DFT results

YTaN2O (Pmc21) was studied in vdW-DF-C09 (remark: doubtful: it includes the strain energy of another functional's geometry), where its enthalpy of formation equals -2.40 eV/atom.

Within DFT-r2SCAN, epsilon-Ag3Sn (Pmmn) is found to have an enthalpy of formation of 0.02 eV/atom. When it is measured, the formation enthalpy is -0.0435 eV/atom (298 K).

Within r2SCAN+D3(BJ), Ag2CdGeTe3S (P1) (remark: doubtful: it includes the strain energy of another functional's geometry) is found to have an enthalpy of formation of -0.23 eV/atom.

Within DFT-PBEsol, ZnHg2In3P3S3 (Cm) is found to have an enthalpy of formation of -0.30 eV/atom.

Within rMS-RPBEl, Hf6PtTe2 (P-62m) (remark: doubtful: it includes the strain energy of another functional's geometry) is found to have an enthalpy of formation of -0.63 eV/atom.

Within DFT-PBEsol, Ti2WMoC4 (R3m) is found to have an enthalpy of formation of -0.47 eV/atom.

Within r2SCAN+rVV10, Rh2NiZn3 (P-3m1) is found to have an enthalpy of formation of -0.39 eV/atom.

Within r2SCAN+D3(BJ), a two-dimensional crystal of digallium pentatelluride (Cmc21) (1L) is found to have an enthalpy of formation of -0.19 eV/atom.